Simulation summary

SiGe (F-43m) with In on 3.7% of the Si sites (8.7×10²⁰ cm⁻³), ordered alloy, periodic array of neutral dopants, at the undoped r2SCAN lattice; r²SCAN (remark: the same calculation in HSE06 missed its lab check); SOC correction to m*_opt for the undoped host with rigid bands filled to the same hole density: 8 %